First-principles data

| Crystal | Space group | System | Functional | Remark | Surface energy per unit area [J/m^2] |
|---|---|---|---|---|---|
| Mn2CuGa (1 0 1) surface | I4/mmm, No. 139 | - | r2SCAN | - | 1.65 |
| K2NaSbCl6 | P21/c | (11-3) surface | r2SCAN | - | 0.22 |
| WRe2Os2C2 | P63/mmc | (0001) surface | r2SCAN | - | 2.98 |
| Bi2MoO6 (1 3 1) surface | Cmce, No. 64 | - | r2SCAN | perhaps lowered by a distortion | 0.52 |
| Li6Ni2CuN3 (21-30) surface | P-31m, No. 162 | - | r2SCAN | - | 0.60 |
| ordered Cs2Te0.5S0.5 (1 1 2) surface | P4/mmm, No. 123 | - | r2SCAN | - | 0.19 |
| Ba2SrIrO6 (3 1 -1) surface | C2/m, No. 12 | - | r2SCAN | - | 1.07 |
| YbSc2S4 | Pnma | (101) surface | r2SCAN | - | 0.71 |
| BeS | P63mc | (21-30) surface | r2SCAN | - | 0.73 |
| ZrTiVMn3 (02-21) surface | R3m, No. 160 | - | r2SCAN | - | 2.03 |
| Cu3Ti2TaO8 (1 0 0) surface | C2, No. 5 | - | r2SCAN | - | 0.66 |
| Zn9Be2Mn2As2Te10 (1 0 3) surface | P4_2/nmc, No. 137 | - | r²SCAN+rVV10 | perhaps lowered by a distortion | 0.61 |
| LaMo2Al20 (3 3 1) surface | Fd-3m, No. 227 | - | r2SCAN | - | 1.14 |
| Ta6ReAu (3 2 1) surface | Pm-3, No. 200 | - | r2SCAN | - | 2.96 |
| Y2CrC2 | Pnma | (100) surface | r2SCAN | - | 1.45 |
| Rb3TlAt4 | R-3m | (01-18) surface | r²SCAN+rVV10 | - | 0.15 |
| AlPO4 | Imma | (101) surface | r2SCAN | - | 0.46 |
| BeSnAsP (1 1 -1) surface | Cc, No. 9 | - | r2SCAN | may be polar | 1.03 |
| GeTc2O6 (10-12) surface | P-31m, No. 162 | - | r2SCAN | may be polar | 1.38 |
| Nb2V4O9 (1 1 -3) surface | Cc, No. 9 | - | r2SCAN | may be polar | 1.57 |
| Ti3NbMn6Al2 (10-10) surface | P3m1, No. 156 | - | r2SCAN | - | 2.14 |
| SrCO3 (10-12) surface | P6_2, No. 171 | - | r2SCAN | perhaps lowered by a distortion | 0.21 |
| Fr3KPt2BiSb3 | P21/m | (001) surface | r²SCAN+rVV10 | - | 0.23 |
| CrTcOF5 (1 1 -1) surface | P2/c, No. 13 | - | r²SCAN+U | may be polar | 1.03 |